Calculated properties

monoclinic (P21/c) Hf0.5Zr0.5O2 with Ga on 9.38% of the cation sites and V on 9.38% of the cation sites, stress-free, one quasi-random Hf13Zr13Ga3V3O64 cell / DFT (PBEsol) / mean static relative permittivity at constant strain: 22.4 / lowest principal clamped static permittivity ε^S: 17.4 / intermediate principal clamped static permittivity ε^S: 23.7 / largest principal static dielectric constant at fixed strain: 26.2
tetragonal (P42/nmc) phase of Hf$_{0.75}$Zr$_{0.25}$O$_2$ doped with Sr on 3.12% of cation sites, with 1.56% of the O sites vacant for charge compensation, fully relaxed, single Hf$_{23}$Zr$_8$SrO$_{63}$ SQS / DFT (PBEsol) (remark: the same calculation in r2SCAN+rVV10 missed its lab check; the tetragonal cell is distorted, and is tetragonal only on average; linear only in small fields) / mean static relative permittivity at constant strain: 32.4 / lowest principal clamped static permittivity ε^S: 28.3 / intermediate principal clamped static permittivity ε^S: 30.5 / largest principal static dielectric constant at fixed strain: 38.3
Pca2₁ HfO$_2$ with 9.38% Mn on cation sites, compensated by vacancies on 4.69% of O sites, fully relaxed, single Hf$_{29}$Mn$_3$O$_{61}$ SQS / hybrid DFT (HSE06) (remark: the polar phase is strongly distorted; linear only in small fields) / mean static relative permittivity at constant strain: 29.0 / static relative permittivity ε$_r$ along the long axis a at constant strain: 21.0 / κ along b (static, fixed strain): 25.1 / clamped static relative permittivity along the polar axis c: 40.8
Sc/Ta co-substituted Pca2₁ HfO$_2$ (Sc on 6.25% of cation sites, Ta on 6.25% of cation sites), fully relaxed, single Hf$_{28}$Sc$_2$Ta$_2$O$_{64}$ SQS / DFT (LDA) / mean static relative permittivity at constant strain: 21.6 / static relative permittivity ε$_r$ along the long axis a at constant strain: 19.5 / κ along b (static, fixed strain): 24.0 / clamped static relative permittivity along the polar axis c: 21.4
Hf$_{0.5}$Zr$_{0.5}$O$_2$ (T phase, P42/nmc symmetry), coherent with the (111) plane of the polar phase at 0% biaxial strain, in its own most stable orientation, one SQS supercell (Hf$_{16}$Zr$_{16}$O$_{64}$) / DFT (r2SCAN) (remark: the same calculation in r2SCAN+rVV10 missed its lab check; functionals disagree widely) / mean static relative permittivity at constant strain: 77.4 / static ε$_{zz}$ at fixed strain, z along the film normal and the fourfold axis at about 55° to z: 85.7 / lowest principal clamped static permittivity ε^S: 17.5 / intermediate principal clamped static permittivity ε^S: 93.1 / largest principal static dielectric constant at fixed strain: 121.6
HfO$_2$:Al,Ta (6.25 and 6.25 cat%, respectively) in the monoclinic P21/c phase, coherent with the (001) plane of the polar phase at +2% biaxial strain, in its own most stable orientation, one SQS supercell (Hf$_{28}$Al$_2$Ta$_2$O$_{64}$) / r2SCAN+rVV10 (remark: not checked against measurements) / mean static relative permittivity at constant strain: 18.0 / clamped static ε$_⊥$ with the long axis and the twofold axis in-plane: 20.4 / ε$_∞$ (mean): 4.56 / lowest principal clamped static permittivity ε^S: 15.1 / intermediate principal clamped static permittivity ε^S: 18.5 / largest principal static dielectric constant at fixed strain: 20.5
Pca2_1 HfO$_2$:(Gd,Sc) with 6.25% Gd and 6.25% Sc on the cation sublattice and 3.12% charge-compensating V_O on the O sublattice, fully relaxed, single Hf$_{28}$Gd$_2$Sc$_2$O$_{62}$ SQS / DFT (LDA) / mean static relative permittivity at constant strain: 21.5 / static relative permittivity ε$_r$ along the long axis a at constant strain: 19.2 / κ along b (static, fixed strain): 22.3 / clamped static relative permittivity along the polar axis c: 22.9
Pca2₁ ZrO$_2$ with 3.12% Sr on cation sites, compensated by vacancies on 1.56% of O sites, (111) film, -2% biaxial strain, one Zr$_{31}$SrO$_{63}$ SQS / r2SCAN+rVV10 (remark: not checked against measurements) / mean static relative permittivity at constant strain: 24.2 / out-of-plane static dielectric constant at fixed strain: 25.8 / ε$_∞$ (mean): 5.01 / static relative permittivity ε$_r$ along the long axis a at constant strain: 20.5 / κ along b (static, fixed strain): 24.5 / clamped static relative permittivity along the polar axis c: 27.6
ZrO$_2$:Ga,Ta (6.25 and 6.25 cat%, respectively) in the monoclinic P21/c phase, fully relaxed, single Zr$_{28}$Ga$_2$Ta$_2$O$_{64}$ SQS / DFT (r2SCAN) / mean static relative permittivity at constant strain: 20.5 / lowest principal clamped static permittivity ε^S: 17.0 / intermediate principal clamped static permittivity ε^S: 21.5 / largest principal static dielectric constant at fixed strain: 23.2
tetragonal (P42/nmc) ZrO2 with Si on 12.5% of the cation sites, with the dopants clustered on neighbouring sites, stress-free, Zr28Si4O64 cell / DFT (r2SCAN) (remark: the same calculation in r2SCAN+rVV10 missed its lab check; the tetragonal cell is distorted, and is tetragonal only on average) / mean static relative permittivity at constant strain: 34.1 / lowest principal clamped static permittivity ε^S: 20.6 / intermediate principal clamped static permittivity ε^S: 37.4 / largest principal static dielectric constant at fixed strain: 44.2
monoclinic (P21/c) Hf0.5Zr0.5O2 with La on 6.25% of the cation sites and Ta on 6.25% of the cation sites, clamped to the polar phase's (001) plane at 0% biaxial strain, in its own lowest orientation, one quasi-random Hf14Zr14La2Ta2O64 cell / DFT (r2SCAN) (remark: not checked against measurements) / mean static relative permittivity at constant strain: 20.6 / zero-frequency out-of-plane permittivity, strain-clamped, with the long axis along the film normal and an in-plane twofold axis: 17.0 / ε$_∞$ (mean): 4.77 / lowest principal clamped static permittivity ε^S: 16.7 / intermediate principal clamped static permittivity ε^S: 22.3 / largest principal static dielectric constant at fixed strain: 22.9
perovskite SrTiO$_3$ with 1 Sr replaced by Ba in a supercell of 4 formula units, film orientation: (001), biaxial strain: -1%, space group: P4mm, axes: pseudocubic with a ≤ b, single domain, fixed strain, 0 K / DFT (PBEsol) (remark: the same calculation in r2SCAN+rVV10 missed its lab check; for one orientation of the dopants; the cell is polar, so this may be a frozen ferroelectric's response; its symmetry isn't settled; omits the quantum motion that keeps real SrTiO3 non-polar) / ⟨ε$_s$⟩: 246 / static dielectric constant ε$_s$ normal to the film plane: 53.9 / static dielectric constant along a: 342 / static dielectric tensor component ε$_{bb}$: 342 / static dielectric tensor component ε$_{cc}$: 53.9